DFT results

r²SCAN+rVV10 with independent particles and HSE06's gap run on orthorhombic arsenic(III) oxide (Fdd2, orthorhombic), gap: HSE06, wavelength: 589, thickness: 500 finished: high-frequency dielectric constant ε∞ in the independent-particle approximation = 3.56
r²SCAN+rVV10 with independent particles and HSE06's gap run on orthorhombic Cs2CuVS4 (Fddd, orthorhombic), gap: HSE06, wavelength: 589, thickness: 500 finished: high-frequency dielectric constant ε∞ in the independent-particle approximation = 4.90
r²SCAN+rVV10 with independent particles and HSE06's gap run on monoclinic NaAgHgO2 (Cc, monoclinic), gap: HSE06, wavelength: 589, thickness: 500 finished: high-frequency dielectric constant ε∞ in the independent-particle approximation = 5.82
PBE with independent particles and HSE06's gap run on orthorhombic HfTi2N3Br3 (Pmmn, orthorhombic), gap: HSE06, wavelength: 589, thickness: 500 finished: high-frequency dielectric constant ε∞ in the independent-particle approximation = 6.22
r²SCAN with independent particles and HSE06's gap run on tetragonal SrCa2H4Te (P4/mmm, tetragonal), gap: HSE06, wavelength: 589, thickness: 500 finished: high-frequency dielectric constant ε∞ in the independent-particle approximation = 4.89
r²SCAN+rVV10 with independent particles and HSE06's gap run on hexagonal CsNaAg2Te2 (P-6m2, hexagonal), gap: HSE06, wavelength: 589, thickness: 500 finished: high-frequency dielectric constant ε∞ in the independent-particle approximation = 6.89
r²SCAN+rVV10 with independent particles and HSE06's gap run on tetragonal KTlCl2 (P4/mmm, tetragonal), gap: HSE06, wavelength: 589, thickness: 500 finished: high-frequency dielectric constant ε∞ in the independent-particle approximation = 3.46
PBE with independent particles and HSE06's gap run on rhombohedral Ra3Dy4O9 (R32, rhombohedral), gap: HSE06, wavelength: 589, thickness: 500 finished: high-frequency dielectric constant ε∞ in the independent-particle approximation = 4.05
r²SCAN with independent particles and G0W0's gap run on rhombohedral thorium nitride fluoride (R-3m, rhombohedral), gap: G0W0, wavelength: 589, thickness: 500 finished: high-frequency dielectric constant ε∞ in the independent-particle approximation = 4.73
r²SCAN with independent particles and HSE06's gap run on orthorhombic antimony selenoiodide (Pnma, orthorhombic), gap: HSE06, wavelength: 589, thickness: 500 finished: high-frequency dielectric constant ε∞ in the independent-particle approximation = 10.82
r²SCAN+rVV10 with independent particles and HSE06's gap run on orthorhombic Mg2IrH5 (Cmcm, orthorhombic), gap: HSE06, wavelength: 589, thickness: 500 finished: high-frequency dielectric constant ε∞ in the independent-particle approximation = 5.91
r²SCAN with independent particles and HSE06's gap run on monoclinic Ca4Cd2AsP3 (Cm, monoclinic), gap: HSE06, wavelength: 589, thickness: 500 finished: high-frequency dielectric constant ε∞ in the independent-particle approximation = 8.50
r²SCAN+U with independent particles and HSE06's gap run on orthorhombic Ca5Fe3O8 (F222, orthorhombic), gap: HSE06, wavelength: 589, thickness: 500 finished: high-frequency dielectric constant ε∞ in the independent-particle approximation = 3.86
r²SCAN+rVV10 with independent particles and HSE06's gap run on zinc-blende CdTe (F-43m), gap: HSE06, wavelength: 589, thickness: 500 finished: high-frequency dielectric constant ε∞ in the independent-particle approximation = 7.17; vs measured: electronic permittivity = 7.1 (zincblende, 300 K)
r²SCAN with independent particles and HSE06's gap run on monoclinic BaHg(CO3)2 (P2_1/c, monoclinic), gap: HSE06, wavelength: 589, thickness: 500 finished: high-frequency dielectric constant ε∞ in the independent-particle approximation = 2.83
PBE with independent particles and HSE06's gap run on monoclinic ErS2 (P2_1/c, monoclinic), gap: HSE06, wavelength: 589, thickness: 500 finished: high-frequency dielectric constant ε∞ in the independent-particle approximation = 9.15
r²SCAN with independent particles and HSE06's gap run on tetragonal CsZn4P3 (P4/mmm, tetragonal), gap: HSE06, wavelength: 589, thickness: 500 finished: high-frequency dielectric constant ε∞ in the independent-particle approximation = 8.69
r²SCAN+rVV10 with independent particles and HSE06's gap run on monoclinic La2ICl2 (C2/m, monoclinic), gap: HSE06, wavelength: 589, thickness: 500 finished: high-frequency dielectric constant ε∞ in the independent-particle approximation = 9.25
r²SCAN+rVV10 with independent particles and HSE06's gap run on hexagonal KZnAs (P6_3/mmc, hexagonal), gap: HSE06, wavelength: 800, thickness: 500 finished: high-frequency dielectric constant ε∞ in the independent-particle approximation = 7.87
r²SCAN+rVV10 with independent particles and HSE06's gap run on CsLu6SbS11 (Pm), gap: HSE06, wavelength: 589, thickness: 500 finished: high-frequency dielectric constant ε∞ in the independent-particle approximation = 6.22
r²SCAN+rVV10 with independent particles and HSE06's gap run on cubic Ba2ScVO6 (Fm-3m, cubic), gap: HSE06, wavelength: 589, thickness: 500 finished: high-frequency dielectric constant ε∞ in the independent-particle approximation = 5.53
r²SCAN with independent particles and HSE06's gap run on scheelite-type LiBiF4, gap: HSE06, wavelength: 589, thickness: 500 finished: high-frequency dielectric constant ε∞ in the independent-particle approximation = 2.84
r²SCAN+rVV10 with independent particles and HSE06's gap run on monoclinic Ca4BiBr5 (C2/m, monoclinic), gap: HSE06, wavelength: 589, thickness: 500 finished: high-frequency dielectric constant ε∞ in the independent-particle approximation = 4.30
r²SCAN with independent particles and HSE06's gap run on Ca2ZnH6 (Fm-3m), gap: HSE06, wavelength: 589, thickness: 500 finished: high-frequency dielectric constant ε∞ in the independent-particle approximation = 5.34